Computed values

the reaction O2* → 2 O* on Ru(0001) precovered with 1.9 (EtCp) per nm², 1.59 nm² cell / rev-vdW-DF2 (remark: this method missed its lab check on clean surfaces' barriers; no saddle, as the path falls straight to the products; the top lies below the separated reactants or products) / height of the proposed path's energy maximum above the individually adsorbed products 3.33 eV